DFT results

With HSE06 hybrid DFT, we obtain for orthorhombic Cs3AgF4 [Immm, #71] a theoretical widest gap near the Fermi level of 4.070 eV and a theoretical gap between filled and empty levels of 4.070 eV. With r2SCAN+D3(BJ), we obtain for a neutral vacant O site (Va_O) (site 2 of 3) in monoclinic Sr2Bi2O5 [P2_1/c, #14] (36 atoms per supercell) a theoretical widest gap near the Fermi level of 1.602 eV and a theoretical gap between filled and empty levels of 1.602 eV. When Ga0.25Al0.75As (alloy, F-43m) is measured, the band gap is 2.0 eV (300 K, indirect, Schottky barrier photoresponse). With HSE06 hybrid DFT, we obtain for trigonal GaAl3As4 [P3m1, #156] a theoretical widest gap near the Fermi level of 1.912 eV and a theoretical gap between filled and empty levels of 1.912 eV. With DSH, we obtain for rhombohedral Na2AgTlF6 [R3, #146] a theoretical widest gap near the Fermi level of 6.204 eV and a theoretical gap between filled and empty levels of 6.204 eV. With HSE06 hybrid DFT, we obtain for Hg substituting for Zn in Cd2ZnS3 [P63mc] (1 in 6) a theoretical widest gap near the Fermi level of 2.203 eV and a theoretical gap between filled and empty levels of 2.203 eV. Calculations on a neutral vacant S site (Va_S) (site 3 of 3) in monoclinic Zn6S5Te [C2, #5] (36 atoms per supercell) with GGA-PBEsol yield a theoretical widest gap near the Fermi level of 1.908 eV and a theoretical gap between filled and empty levels of 1.908 eV. With r2SCAN meta-GGA, we obtain for substitutional Cd on the Si site (Cd_Si) in beta-strontium orthosilicate (1 of 4 replaced) (remark: doubtful: two programs disagree under PBEsol) a theoretical widest gap near the Fermi level of 2.857 eV and a theoretical gap between filled and empty levels of 0.582 eV. Calculations on a neutral Cd antisite on the Sn site (Cd_Sn) in orthorhombic Mg3CdSn2O8 [Imm2, #44] (28 atoms per supercell) with HSE06 hybrid DFT yield a theoretical widest gap near the Fermi level of 1.947 eV, a theoretical gap between filled and empty levels of 0.277 eV, a net spin moment of the cell of 1.999 μB and a largest spin moment on one atom of 0.332 μB.